{"formula": "ferroelectric orthorhombic HfO2", "case": "Ti at the Hf position next to interstitial H, charge +2, spin 1/2, about C1 symmetry, nucleus: O with 1 Ti at 2.07 Å, 2 Hf at 2.16 to 2.31 Å and 1 O at 2.23 Å, with the most spin", "xc": "r2SCAN on HSE06 geometries", "remark": "the electron may be partly the host's own", "quadrupole coupling eQVzz/h of ¹⁷O [MHz]": -6.62, "net spin on the atom (in its Voronoi cell) [electrons]": 0.495}
{"formula": "B1 MgO", "case": "Al at the Mg position next to a vacancy on the Mg sublattice, charge +1, spin 1, about C2v symmetry, nucleus: O with 5 Mg at 2.14 to 2.23 Å, with the most spin, mean of 2 alike", "xc": "r2SCAN on HSE06 geometries", "quadrupole coupling eQVzz/h of ¹⁷O [MHz]": -11.5, "net spin on the atom (in its Voronoi cell) [electrons]": 0.633}